Computed values

[r²SCAN+rVV10] Re2RuZn2P3 (Cm, No. 8): calculated band gap = 0.00 eV
[r2SCAN] W2MnB4 (Immm, No. 71): calculated band gap = 0.00 eV